First-principles data

HSE06 gives Ag2SbGaSe4 (Ama2) a theoretical minimum direct band gap of 0.711 eV.